{"formula": "La5YC3Se3", "sg": "Cm, #8", "xc": "vdW-DF3-opt1", "remark": "doubtful: the cell and its end members may not have kept one structure", "energy relative to the composition-weighted average of Y2CSe and La2CSe in their R-3m forms [meV/atom]": 14.54}
{"formula": "LaY5C3Se3", "sg": "Cm, #8", "xc": "DFT-LDA", "remark": "doubtful: it includes the strain energy of another functional's geometry", "energy relative to the composition-weighted average of Y2CSe and La2CSe in their R-3m forms [meV/atom]": 18.43}